Computed values

At the DFT-r2SCAN level, KPrMo2O8 in I-4 shows a calculated density of 4.75 g/cc and an energy relative to competing phases of -32 meV per atom.
At the DFT-r2SCAN level, Ba2Sn3O8 in C2/m, No. 12 shows a bulk modulus of 106 GPa.
At the r2SCAN+rVV10 level, LaSbO4 in P21/c, No. 14 shows a cell volume per atom of 13.8 Å³/atom.
At the r2SCAN+U level, Co10Ge3O16 in R-3m, No. 166 shows a theoretical band-gap energy of 2.40 eV.
According to DFT-HSE06, AgHg2BSe4 in Pmn21, No. 31 has a theoretical band-gap energy of 1.02 eV.
According to DFT-r2SCAN, Sr2PtGa3 in P-6m2, No. 187 has a ΔE_f of -0.74 eV per atom.
At the G0W0@r2SCAN level, Ca5Si2N6 in C2/c, No. 15 shows a theoretical smallest vertical QP gap minus fundamental QP gap (G₀W₀ without e–h interaction) of 0.19 eV.
In experiments on BaS (Fm-3m), the band gap is 3.8 eV (rock salt, indirect). At the G0W0 with spin-orbit coupling level, rock-salt BaS in Fm-3m, No. 225 shows a theoretical band-gap energy of 3.82 eV.